Relaxed structures from a DFT study of one Cd atom on free-standing monolayer 1H-WS2 with two neighbouring S vacancies in the upper face

They can include metastable forms and reference structures, such as a clean host or a free molecule. Learned potentials proposed many of the starting structures, and made any amorphous part.

A slab (CdS52W27), relaxed in r2SCAN+rVV10:
80
Lattice="14.2655 8.2362 0 -14.2655 8.2362 0 0 0 17" pbc="T T F"
S -0.809 1.349 6.468
S 2.377 1.406 6.543
S 0.767 15.082 6.515
S -5.555 4.119 6.646
S -2.397 4.099 6.591
S 0.797 4.111 6.576
S 3.971 4.122 6.643
S -10.315 6.874 6.587
S -3.977 6.86 6.649
S -0.801 6.867 6.623
S 2.383 6.857 6.639
S 8.731 6.87 6.646
S -8.725 9.618 6.648
S -2.392 9.603 6.642
S 0.791 9.599 6.63
S 3.97 9.599 6.645
S 10.317 9.627 6.6
S -0.814 12.326 6.577
S 2.39 12.328 6.573
S -3.956 12.362 6.649
S 5.549 12.353 6.639
S -2.341 15.111 6.571
S 7.137 4.121 6.661
S -7.144 6.871 6.65
S 5.557 6.863 6.66
S -5.555 9.613 6.662
S 7.143 9.611 6.652
W -2.297 2.248 8.108
W 0.718 2.234 8.07
W -11.981 7.826 8.062
W 13.529 7.84 8.062
W 0.78 13.262 8.077
W 3.926 2.285 8.189
W -7.142 5.037 8.208
W -3.959 5.015 8.198
W -0.796 5.002 8.151
W 2.364 5.012 8.187
W 5.547 5.032 8.22
W 8.733 5.044 8.215
W -8.752 7.785 8.194
W -5.558 7.777 8.22
W -2.382 7.771 8.203
W 0.789 7.767 8.193
W 3.961 7.773 8.214
W 7.15 7.785 8.216
W 10.359 7.802 8.169
W -7.143 10.527 8.223
W -3.958 10.531 8.215
W -0.794 10.526 8.185
W 2.371 10.529 8.186
W 5.549 10.527 8.209
W 8.741 10.527 8.203
W -2.334 13.303 8.172
W 3.925 13.281 8.162
S 2.22 1.335 9.696
S -2.326 4.038 9.713
S 0.737 4.016 9.696
S -0.793 6.824 9.741
S -10.436 6.892 9.693
S 12.02 6.96 9.701
S 0.789 9.607 9.75
S 10.414 9.614 9.721
S -0.755 12.406 9.723
S 2.33 12.409 9.716
S -5.543 4.116 9.768
S 3.935 4.102 9.765
S 7.14 4.126 9.782
S -3.958 6.845 9.769
S 2.361 6.839 9.761
S -7.168 6.868 9.77
S 5.554 6.868 9.779
S 8.773 6.889 9.758
S -8.762 9.605 9.765
S -5.549 9.613 9.781
S -2.367 9.61 9.765
S 3.951 9.619 9.766
S 7.152 9.619 9.773
S -3.92 12.388 9.759
S 5.512 12.375 9.751
Cd 0.761 15.173 10.532

A slab (CdS52W27), relaxed in r2SCAN+rVV10:
80
Lattice="14.2655 8.2362 0 -14.2655 8.2362 0 0 0 17" pbc="T T F"
S -0.821 1.381 5.793
S 0.768 15.101 5.787
S 2.368 1.392 5.907
S -2.399 4.13 5.945
S 0.8 4.127 5.938
S -10.306 6.896 5.932
S 11.914 6.899 5.901
S 2.359 12.36 5.943
S -5.555 4.139 6.007
S 3.965 4.121 6.027
S 7.133 4.139 6.043
S -7.139 6.895 6.016
S -3.973 6.891 6.018
S -0.798 6.893 5.995
S 2.383 6.872 6.017
S 5.553 6.872 6.039
S 8.728 6.886 6.016
S -8.733 9.641 6.026
S -5.555 9.64 6.039
S -2.382 9.638 6.019
S 0.79 9.623 6.006
S 3.964 9.617 6.017
S 7.138 9.623 6.019
S 10.307 9.646 5.954
S -3.953 12.385 6.018
S -0.776 12.371 5.955
S 5.553 12.366 5.995
W 0.699 2.231 7.414
W -2.302 2.271 7.45
W -11.999 7.759 7.402
W 13.547 7.839 7.35
W 0.799 13.375 7.447
W -0.795 5.018 7.512
W 10.371 7.825 7.524
W -2.319 13.339 7.527
W 3.928 13.306 7.512
W 3.905 2.276 7.568
W -3.958 5.039 7.559
W 2.36 5.02 7.562
W 5.54 5.042 7.602
W -7.143 5.056 7.568
W 8.739 5.066 7.588
W -8.756 7.801 7.559
W -5.556 7.8 7.59
W -2.377 7.798 7.574
W 0.79 7.79 7.568
W 3.958 7.791 7.59
W 7.15 7.8 7.589
W -7.148 10.544 7.602
W 5.547 10.546 7.574
W 8.741 10.546 7.564
W -3.953 10.561 7.589
W -0.781 10.563 7.562
W 2.367 10.556 7.557
S 2.149 1.257 9.032
S -10.449 6.897 9.047
S 12.09 7.004 9.031
S 0.73 4.009 9.052
S -5.543 4.136 9.128
S -2.328 4.054 9.067
S 3.92 4.099 9.142
S -0.792 6.838 9.11
S -7.17 6.884 9.134
S -3.955 6.866 9.137
S 2.358 6.853 9.135
S 8.79 6.914 9.125
S -8.774 9.612 9.141
S -2.358 9.643 9.138
S 0.793 9.636 9.127
S 3.95 9.645 9.136
S 7.153 9.64 9.138
S 10.424 9.634 9.075
S -3.9 12.424 9.126
S 5.507 12.399 9.11
S -0.725 12.475 9.076
S 2.327 12.46 9.068
S 7.143 4.145 9.159
S 5.553 6.884 9.155
S -5.545 9.635 9.155
Cd 0.86 15.19 11.213

A slab (CdS52W27), relaxed in r2SCAN+rVV10:
80
Lattice="14.2655 8.2362 0 -14.2655 8.2362 0 0 0 17" pbc="T T F"
Cd 13.316 7.689 5.378
S -0.818 1.371 8.241
S 0.777 15.08 8.241
S 11.905 6.875 8.349
S 2.37 1.369 8.377
S -2.399 4.113 8.402
S 0.804 4.104 8.401
S -10.31 6.882 8.401
S 10.305 9.628 8.41
S -0.776 12.349 8.41
S 2.362 12.34 8.402
S -5.555 4.121 8.467
S 3.967 4.101 8.491
S 7.134 4.12 8.506
S -7.141 6.877 8.479
S -3.973 6.873 8.479
S -0.797 6.874 8.455
S 2.384 6.851 8.479
S 5.554 6.853 8.502
S 8.729 6.867 8.477
S -8.731 9.623 8.491
S -5.555 9.621 8.502
S -2.381 9.618 8.48
S 0.79 9.602 8.466
S 3.965 9.597 8.478
S 7.138 9.603 8.479
S 5.554 12.348 8.455
S -3.955 12.363 8.477
W 13.542 7.82 9.787
W 0.698 2.21 9.879
W -2.303 2.251 9.904
W -12.004 7.738 9.879
W 0.797 13.354 9.903
W 3.908 2.258 10.034
W -7.142 5.038 10.029
W -3.957 5.02 10.018
W -0.794 4.998 9.972
W 2.361 5 10.025
W 8.741 5.048 10.049
W -8.755 7.783 10.025
W -2.376 7.779 10.035
W 0.791 7.77 10.029
W 10.376 7.808 9.982
W -0.78 10.544 10.023
W 2.368 10.537 10.017
W 5.548 10.527 10.034
W 8.741 10.527 10.023
W -2.316 13.32 9.982
W 3.93 13.287 9.971
W 5.541 5.023 10.066
W -5.555 7.781 10.052
W 3.959 7.772 10.052
W 7.152 7.782 10.05
W -7.146 10.525 10.066
W -3.951 10.541 10.051
S 2.153 1.244 11.498
S -2.328 4.032 11.524
S 0.73 3.99 11.514
S -10.446 6.875 11.514
S 12.104 6.989 11.484
S 10.427 9.615 11.532
S 2.327 12.442 11.523
S -0.726 12.46 11.532
S -5.541 4.116 11.587
S 3.922 4.081 11.607
S 7.146 4.127 11.622
S -3.954 6.846 11.598
S -0.792 6.818 11.571
S 2.359 6.834 11.597
S -7.168 6.864 11.598
S 5.555 6.866 11.618
S 8.795 6.897 11.584
S -8.771 9.593 11.607
S -5.543 9.616 11.618
S -2.356 9.624 11.599
S 0.794 9.617 11.587
S 3.951 9.627 11.597
S 7.155 9.621 11.598
S -3.896 12.406 11.584
S 5.508 12.379 11.57

A slab (CdS52W27), relaxed in r2SCAN+rVV10:
80
Lattice="14.2655 8.2362 0 -14.2655 8.2362 0 0 0 17" pbc="T T F"
Cd -13.31 8.765 5.362
S -0.826 1.363 8.265
S 0.769 15.073 8.265
S 2.373 1.368 8.394
S -2.404 4.108 8.421
S 0.799 4.104 8.411
S -10.311 6.874 8.411
S 11.909 6.874 8.367
S 10.304 9.625 8.43
S -0.777 12.345 8.43
S 2.357 12.334 8.421
S -5.557 4.117 8.484
S 3.965 4.096 8.507
S 7.132 4.116 8.523
S 2.382 6.848 8.495
S 5.552 6.849 8.518
S -7.143 6.873 8.495
S -3.975 6.87 8.495
S -0.8 6.871 8.471
S 8.728 6.864 8.493
S -8.734 9.619 8.507
S -5.557 9.618 8.518
S -2.383 9.615 8.496
S 0.788 9.599 8.484
S 3.963 9.592 8.495
S 7.137 9.599 8.496
S 5.552 12.342 8.471
S -3.956 12.361 8.494
W 13.543 7.817 9.814
W 0.698 2.206 9.887
W -2.307 2.25 9.927
W -12.005 7.735 9.887
W 0.797 13.347 9.927
W -7.145 5.033 10.045
W -3.961 5.017 10.035
W -0.799 4.995 9.987
W 2.358 4.996 10.039
W -8.759 7.779 10.039
W 0.788 7.766 10.045
W 10.374 7.804 9.999
W -0.782 10.54 10.04
W 2.366 10.531 10.035
W 8.739 10.523 10.04
W -2.319 13.316 9.999
W 3.928 13.281 9.987
W 3.906 2.254 10.054
W 5.539 5.019 10.082
W 8.739 5.044 10.066
W -5.558 7.777 10.068
W -2.378 7.776 10.051
W 3.957 7.768 10.068
W 7.151 7.778 10.067
W -7.148 10.522 10.082
W -3.953 10.538 10.067
W 5.546 10.523 10.051
S 2.149 1.239 11.513
S -2.331 4.033 11.543
S 0.727 3.984 11.526
S -10.45 6.872 11.526
S 12.101 6.985 11.502
S 2.329 12.435 11.543
S -5.545 4.113 11.604
S 3.918 4.079 11.623
S 7.144 4.123 11.638
S -3.957 6.843 11.614
S -0.794 6.814 11.587
S 2.356 6.829 11.612
S -7.172 6.86 11.612
S 5.553 6.862 11.634
S 8.793 6.893 11.601
S -8.773 9.588 11.623
S -5.545 9.612 11.634
S -2.36 9.62 11.615
S 0.791 9.612 11.604
S 3.949 9.621 11.614
S 7.153 9.617 11.615
S 10.422 9.612 11.552
S -3.898 12.402 11.601
S 5.506 12.375 11.587
S -0.729 12.454 11.552
